According to DSH, orthorhombic perovskite YScO3 has a computed smallest direct gap of 7.843 eV.
At the HSE06 level, trigonal Cd4HgZnSe6 (P3m1) shows a computed smallest direct gap of 1.055 eV.
According to HSE06, rhombohedral ScGeSbSe4 (R3m) has a computed smallest direct gap of 0.466 eV.
In the lab, unstrained ZnSe (F-43m) shows a band gap of 2.8 eV (0 K). According to r²SCAN+D3(BJ), zinc-blende ZnSe (F-43m) (+2% biaxial strain in the (110) plane, other dimensions held) has a computed smallest direct gap of 1.631 eV.
According to HSEsol, tetragonal LiAgAl2S4 (I-4) (lattice fixed to that of LiAgAl2Se4) has a computed smallest direct gap of 3.510 eV.
At the HSE06 level, trigonal In2Al2PSb3 (P3m1) (lattice fixed to that of In2Ga2PSb3) shows a computed smallest direct gap of 0.260 eV.
As measured, unstrained PtS (tetragonal, B17, P42/mmc) has an optical gap of 0.8 eV (polycrystal). At the rev-vdW-DF2 level, PtS (P42/mmc) (-1.5% uniaxial strain along [100], other dimensions held) (remark: doubtful: the gap is so narrow that the bands may be crossed or inverted) shows a computed smallest direct gap of 0.130 eV.
According to HSE06, Cu2Ga2GeO6 (C2/m) (at 9 GPa) has a computed smallest direct gap of 2.653 eV.
At the r²SCAN level, tetragonal Cd4S2SeTe (I-42m) shows a computed smallest direct gap of 1.105 eV.
According to HISS+SOC, trigonal Rb2PbCl6 (P-3m1) (lattice fixed to that of Cs2PbCl6) has a computed smallest direct gap of 3.420 eV.
In experiments on AgAlTe2 (I-42d), the band gap is 2.27 eV (chalcopyrite, direct). At the HSE06 level, chalcopyrite AgAlTe2 shows a computed smallest direct gap of 2.074 eV.
According to mTASK, orthorhombic HfSSe (Pmn2_1) has a computed smallest direct gap of 1.820 eV.
Experiment gives Pb0.8Sn0.2Te (alloy, Fm-3m) a band gap of 0.21 eV (300 K, p-type, electrolyte contact, near-surface region, capacitance-voltage extrapolation). According to r²SCAN0+SOC, orthorhombic Pb4SnTe5 (Immm) has a computed smallest direct gap of 0.605 eV.
When unstrained InGaO3 (β-Ga2O3 type, C2/m) is measured, the band gap is 3.3 eV (approximate). At the HSE06 level, hexagonal InGaO3 (P63/mmc) (+1.6% biaxial strain in the (11-20) plane) shows a computed smallest direct gap of 3.312 eV.
In the lab, unstrained Sb2S3 (Pnma) shows a smallest direct gap of 1.72 eV (single crystal, optical absorption). According to LDA, Sb2S3 (P21/c) (+1.6% biaxial strain in the (010) plane) has a computed smallest direct gap of 1.554 eV.
At the r²SCAN0 level, CsHgBiBr3Cl3 (P1) shows a computed smallest direct gap of 4.980 eV.